First-principles data

PBEsol against the same mixture relaxed again run on NiZr8As4Te8 [R-3m], compare: mixture finished: energy above the competing phase assemblage at the GGA-PBEsol level = 23 meV per atom
PBEsol against the same mixture relaxed again run on WB6O12 [R-3], compare: mixture finished: energy above the competing phase assemblage at the GGA-PBEsol level = 44 meV per atom
PBEsol against the same mixture run on Ho₃Ni₆Ge₂ [Im3̄m], compare: mixture finished: energy above the competing phase assemblage at the GGA-PBEsol level = 5 meV per atom
PBEsol against the same mixture relaxed again run on Nb₄MnAlSi₂ [I4/mcm], compare: mixture finished: energy above the competing phase assemblage at the GGA-PBEsol level = 79 meV per atom